crystal & space group & case & theory & remark & result \\
\hline
GaHfCo2 & P4/mmm & - & PBEsol & without LO-TO splitting & highest zone-center phonon 238 cm-1 \\
Pt4ZrHfMg2 & P4/mmm & - & PBEsol & without LO-TO splitting & highest zone-center phonon 285 cm-1 \\
Pb2CsFrF6 & Fm-3m & ε_biax = -1.6% in the (111) plane & HSE06 & without LO-TO splitting & highest zone-center phonon 421 cm-1 \\
Ag3Pt & P4/mmm & - & PBEsol & - & resistivity from phonons at 300 K (in the basal plane) 3.227 μΩ cm; resistivity from phonons at 300 K (along c) 3.831 μΩ cm; electron-phonon coupling constant λ 0.174; electrons' mean free path at 300 K 30.17 nm \\
LuNaSe2 & R-3m & - & BLYP+U & - & calculated smallest direct gap 2.800 eV \\
Lu4Ca3O9 & R32 & - & PBEsol & - & electron effective mass 0.40 m_e \\
InTlBr2Cl & P1 & - & PET-OMAD-S (machine-learned potential) & - & bulk modulus 18 GPa \\
Al2SSe2 & I41md & - & r2SCAN & - & formation energy -1.06 eV/atom \\